With r²SCAN, we obtain for the Ag-Au-In compound Ag3Au3In2 (C2) (+2% isotropic strain within the (001) plane) a lattice constant a of 6.113 Å, a lattice constant b of 16.74 Å, a lattice constant c of 5.811 Å, a density of 12.79 g/cm³, a mean distance to the nearest neighbour of 2.906 Å and a shortest distance from In to its first shell of neighbours of 2.906 Å.

With SCAN, we obtain for La3Au3Bi2AsH3 (R3) a formation energy of -0.8 eV per atom.

Calculations on the Sc-Ru-Fe compound Sc4RuFe (I422) (at 4 GPa) with HSE06 yield a theoretical band gap of 0.0 eV.

Calculations on CrZnO2 (chromium zinc oxide) (R-3m) with mBEEF yield a density of states within about 0.2 eV of the Fermi level of 0.362 states/eV per atom, a mean Fermi velocity of 3.099 10⁵ m/s, a spin polarisation near the Fermi level of 54.58 % and a largest spin moment on one atom of 2.866 μB.

With HLE17, we obtain for GeMn2F6 (P-31m) a largest spin moment on one atom of 4.708 μB.

Calculations on the La-Co-Sn compound LaCoSn (P4/nmm) with r²SCAN (remark: doubtful) yield a volume of 25 Å³ per atom.

With PBEsol, we obtain for GaVSe4 (gallium vanadium selenide) (Pnc2) (remark: without LO-TO splitting) a highest zone-center phonon frequency of 266 cm⁻¹.

Calculations on the Sr-Cu compound SrCu (R-3m) (+0.75% isotropic strain within the (0001) plane) with r²SCAN yield a theoretical band gap of 0.0 eV.

Calculations on K3LuH2F4 (C2/m) (cell parameters taken from K3ScH2F4) with HSE06 yield a mean distance to the nearest neighbour of 2.258 Å and a mean distance from the Lu site to its 6 nearest neighbours of 2.116 Å.

With r²SCAN, we obtain for tetragonal zircon BiVO4 (I41/amd) (-1.2% isotropic strain within the (001) plane) a hole mass (harmonic mean over directions) of 0.729 m_e, an energy relative to the unstrained cell of 2.976 meV/atom and a mean in-plane stress, positive in tension of -2.543 GPa.

Calculations on TaMo3SSe7 (Pm) with GFN1-xTB (tight binding) yield a volume of 19 Å³ per atom.

With r²SCAN, we obtain for Sr4MgSe5 (I4/mmm) a theoretical band gap of 2.5 eV.

With PBEsol, we obtain for H3GaNF3 (Aem2) (+0.75% biaxial strain in the (010) plane) a mean electron effective mass of 0.54 electron masses.

Calculations on Ba3As2S8 (P-3m1) (-0.75% biaxial strain in the (0001) plane) with PBEsol yield a mean electron effective mass of 0.33 electron masses.

With HSE06, we obtain for NaCaIrH6 (sodium calcium iridium hydride) (P4/nmm) (-0.8% isotropic strain within the (001) plane) a lattice constant a of 5.103 Å, a lattice constant c of 7.273 Å, a density of 4.583 g/cm³, a mean distance to the nearest neighbour of 1.862 Å, a shortest distance from Ca to its first shell of neighbours of 2.516 Å and a longest distance from Ca to its first shell of neighbours of 2.551 Å.

Calculations on the W-Ru compound W2Ru (P-3m1) (cell parameters taken from V2Ru) with PBEsol yield a theoretical band gap of 0.0 eV.

With PBEsol, we obtain for the V-Fe compound VFe3 (Pm-3m) (remark: doubtful; without LO-TO splitting) a highest zone-center phonon frequency of 332 cm⁻¹.

Calculations on TaRhCu2Ni2 (Imm2) with HSE06 yield a volume of 12 Å³ per atom.

With r²SCAN-L, we obtain for the Nb-Pt-Pd compound Nb2PtPd3 (Pmm2) a density of states within about 0.2 eV of the Fermi level of 0.624 states/eV per atom.

Calculations on Mg2YSbO6 (R3) with HSE06 yield a theoretical smallest direct gap of 5.567 eV.

With r²SCAN, we obtain for the Ni-Co-In compound NiCo6In (P4/mmm) a formation energy of 0.1 eV per atom.

Calculations on In2Al2PSb3 (P-4m2) with PET-OMat-S (machine-learned potential) yield a volume of 31 Å³ per atom.

Calculations on In3AlSbP2As (Ima2) (-2% isotropic strain within the (001) plane) with HSE06 yield a theoretical smallest direct gap of 0.708 eV, an energy relative to the unstrained cell of 6.413 meV/atom and a mean in-plane stress, positive in tension of -1.974 GPa.

With LDA, we obtain for Y2PN2 (I4/mmm) (cell parameters taken from U2PN2) a density of states within about 0.2 eV of the Fermi level of 0.908 states/eV per atom.